compound, symmetry, theory, remark, alloy formation enthalpy from the C222 parent compounds W2MoSi6 and W2MoGe6 [meV per atom]
W2MoSi3Ge3, #5, DFT (PBEsol), -, 30.84
W2MoSiGe5, #5, LAK, doubtful: it includes the strain energy of another functional's geometry, 18.97